Formula; Symmetry; Theory; Result
Mg5AgGa6; Immm; r²SCAN; "unscreened intraband plasma energy 8.63 eV; minimum principal-axis bare plasma energy ħω_p,min 8.33 eV; lowest plasmon frequency 13.27 eV; Q_LSP (−ε′/ε″) at 633 nm 0.84; fraction of incident sunlight absorbed by an opaque specimen 17 %; visible light transmittance of a 10 nm film 16 %"
Ag7VF12; R-3; r²SCAN; "Pugh's ratio B/G 10.4; P-wave velocity VP 2.89 km s⁻¹; transverse acoustic velocity 0.85 km s⁻¹; average sound speed v_avg 0.96 km s⁻¹; Debye temperature 116 K; minimum phonon thermal conductivity 0.42 W/m·K"
AuLa₂Te₄; P2₁/m; r²SCAN+rVV10; "centroid of the occupied Te 5s PDOS (EF = 0) -11.69 eV; Te 5p orbital occupancy per atom 4.4; centroid of the occupied Te 5p PDOS (EF = 0) -3.21 eV"
AgIrZr₄; P4/mmm; r²SCAN; "mean atoms-in-molecules (AIM) charge on Zr 0.78 e; mean atoms-in-molecules (AIM) charge on Ir -1.95 e; mean atoms-in-molecules (AIM) charge on Ag -1.17 e"